First-principles data

r2SCAN ΔSCF on r2SCAN+rVV10 geometries gives a surface Ru atom (bonded to 9 Ru, and to Cl of the adsorbate; level with the adsorbate-free surface's top heavy atom; one of 2 alike) beside intact adsorbed HfCl4 on bare Ru(0001) (coverage 0.99 per nm²) (remark: its lab check passed, but had no case like this) a Ru 3d5/2 BE (vs. EF, one-point calibration to experiment) of 279.77 eV, a ΔBE(Ru 3d5/2) vs. the substrate peak of -0.22 eV, a Ru 3d5/2 BE shift from the substrate line (initial-state part only) of -0.17 eV and a final-state term of ΔEB(Ru 3d5/2) relative to the substrate peak of -0.05 eV.
r2SCAN ΔSCF on r2SCAN+rVV10 geometries predicts that a Ru atom (in C10H9Ru; bonded to 10 C, and to Pt of the surface) of the adsorbed product of the step RuCp2 → C10H9Ru* + H* (RuCp2 dissociates at a C-H bond of a ring) on bare (111)-oriented platinum surface (at a coverage of 0.94/nm²) (remark: its lab check passed, but had no case like this; the program warned about the relaxation's electronic state; its calibration, in a metal, may not carry over; the product may have lower forms; less sure for a transition metal in a compound) has a Ru 3d5/2 BE (vs. EF, one-point calibration to experiment) of 280.40 eV.
r2SCAN ΔSCF on r2SCAN+rVV10 geometries predicts that a Ru atom (bonded to 10 C) of gaseous (benzene)(1,3-cyclohexadiene)ruthenium (Ru(C6H6)(chd)) (in the isolated-molecule limit) (remark: its lab check passed, but lacked some of these elements; its calibration, in a metal, may not carry over; less sure for a transition metal in a compound) has an EB(Ru 3d5/2) (E_vac = 0, calibrated to one experimental line) of 285.35 eV.
r2SCAN ΔSCF on r2SCAN+rVV10 geometries gives a surface Ru atom (bonded to H, 6 Al and 4 Ru; 0.1 Å above the adsorbate-free surface's top heavy atom) beside intact adsorbed Pt(MeCp)Me3 on clean (110)-oriented RuAl surface (at a coverage of 1.00/nm²) (remark: its lab check passed, but had no case like this; partly dissociated, with a bond stretched by over 18%; its calibration, in a metal, may not carry over; at best metastable, as a reacted form is lower) a Ru 3d5/2 BE (vs. EF, one-point calibration to experiment) of 278.54 eV.